Calculated properties

DFT-LDA gives rhombohedral Y4SeS2 (R-3m) a min. optical phonon freq. at Γ (imag. as negative) of 69.43 1/cm. DFT (PBEsol) gives Zr3Ni4Ge2Si2 (Immm) a min. optical phonon freq. at Γ (imag. as negative) of 102.0 1/cm. EAM (force field) gives tetragonal Co3AgAu3 (I4mm) a min. optical phonon freq. at Γ (imag. as negative) of 49.86 1/cm. MACE-MPA-0 (machine-learned potential) predicts that trigonal CrNb2CN2 (P-3m1) has a min. optical phonon freq. at Γ (imag. as negative) of 90.46 1/cm. PET-OMat-S (machine-learned potential) predicts that orthorhombic Sn2Ge2SSe3 (Cmmm) has a min. optical phonon freq. at Γ (imag. as negative) of -143.1 1/cm. MACE-MPA-0 (machine-learned potential) gives tetragonal ZrAlFe2Ir2Ga2 (P-4m2) a min. optical phonon freq. at Γ (imag. as negative) of 77.60 1/cm. DFT (PBEsol) gives orthorhombic Zn2CdS3 (Cmc21) a min. optical phonon freq. at Γ (imag. as negative) of 55.37 1/cm. PET-OMat-S (machine-learned potential) predicts that tetragonal Zr2VCu3 (P4/mmm) has a min. optical phonon freq. at Γ (imag. as negative) of 88.31 1/cm.